Simulation summary

crystal	case	theory	remark	mean cation q_Bader (cation layer 7 from the +P face) [e]	mean cation q_Bader (cation layer 8 from the +P face) [e]
a free-standing (011) film of 8 cation layers cut from polar orthorhombic (Pca21) HfO2	polar axis c, 1×2 cell, with 1 × (O²⁻ added on the positive face and O²⁻ taken off on the negative face) per 74 Å² cell	r2SCAN+rVV10	not checked against measurements	2.65	2.59